Within r2SCANh, ZnCdSi2As4 (I-4) is found to have a volume of 22.5 Å³ per atom.

Within GW (G0W0 from HSE06), Mg3Al2P4 (C2/c) (at 6 gigapascals) is found to have a calculated band gap of 1.99 eV.

Within HSEsol, CoAu2Sn2 (P3m1) is found to have a volume of 18.6 Å³ per atom.

BiGaAs2 (R3m) was studied in rev-vdW-DF2, where its density of states within about 0.2 eV of the Fermi level equals 0.289 states/eV per atom and its mean Fermi velocity equals 4.972 10⁵ m/s.

Co2PtNi (P4/mmm) (-2.4% (001) biaxial strain) was studied in PBEsol+SOC, where its density of states within about 0.2 eV of the Fermi level equals 1.010 states/eV per atom, its largest spin moment on one atom equals 1.719 μB and its largest orbital moment on one atom, in size equals 0.087 μB.

NbWMo2Rh2 (Imm2) was studied in SevenNet-l3i5 (machine-learned potential), where its volume equals 16.1 Å³ per atom.

Within DFT-PBEsol, Mn4AuC2As (P-6m2) (remark: doubtful) is found to have a density of states within about 0.2 eV of the Fermi level of 0.479 states/eV per atom.

Zr2CoNiSb2 (P-4m2) was studied in DFT-PBEsol, where its bulk modulus equals 143 GPa.